First-principles data

formula	system	functional	remark	IAO-derived net atomic charge q(O) in the ground state [e]
SiO2 on Si(110)	added O atom (bonded to 2 Si at 1.60 to 1.61 Å with an angle of 160°; 2.2 Å into the amorphous SiO2 from the interface) at a Si dangling bond (backed by two O and one Si) with added O (charge -1; 1.8 Å into the amorphous SiO2 from the interface) in a stack	HSE	one small model of the interface	-0.92
interface model of monoclinic HfO2(001) on a-SiO2	O atom (bonded to 4 Hf at 2.07 to 2.35 Å; 2.6 Å from the defect's centre; 2.4 Å into the monoclinic HfO2 from the interface) at an O vacancy (charge +2; 3.5 Å into the monoclinic HfO2 from the interface) in a stack	HSE	one small model of the interface; atoms move off their sites; the defect has rebonded away from its first site	-0.82